Simulation summary

compound & symmetry & case & theory & result \\
\hline
Eu₂AlSiO₆ & Fm3̄m & - & DFT (r2SCAN) & lowest energy among non-FM spin configurations, referenced to FM 10 meV per magnetic atom \\
MnV₅O₆ & Pmmm & element: V & PBEsol+U+V (U and V by linear response) & band gap calculated with PBEsol+U+V 2.88 eV \\